- Mg2In3Sn3 [Pmmm]: DFT-r2SCAN G-modulus 8.7 GPa, Young's modulus 24.7 GPa, Poisson ratio 0.41, volumetric mass density 6.22 g/cm^3, bulk modulus B 46.9 GPa, universal anisotropic index 1.9
- rhombohedral Y2RuZn16 [R3m]: DFT-r2SCAN width of the energy range where the principal components of Re ε differ in sign 0.00 eV, average imaginary part of the interband relative permittivity (800–2500 nm) 58
- C5H8BrIN2OS [P-1]: r2SCAN+rVV10 stiffness coefficient c45 -1.0 GPa, stiffness coefficient c46 0.2 GPa, stiffness coefficient c56 2.7 GPa
- tetragonal Y2CoInC [P4/mmm]: DFT-r2SCAN optical reflectivity R at 450 nm 49 %, optical reflectivity R at 550 nm 50 %, optical reflectivity R at 633 nm 50 %, optical reflectivity R at 650 nm 50 %